Simulation summary

| Formula | Space group | System | Method | Result |
|---|---|---|---|---|
| cubic KNbO3 | - | +3% uniaxial strain along [001] | DD-PBE0 | calculated lowest direct bandgap 3.306 eV; 50th-percentile optical transition energy 6.291 eV |
| AgHgPS2O2 | C2, No. 5 | - | SG4 | mean atomic volume 19.7 Å³ per atom |
| Co4PdCu | P-6, No. 174 | - | DFT-LDA | mean atomic volume 11.0 Å³ per atom |
| Co4Si5 | I4/mmm, No. 139 | on the lattice of Co4Ni5 | GGA-PBEsol | mean nearest-neighbour distance 2.315 angstrom; average Si-site bond length (12 nearest neighbors) 2.421 angstrom |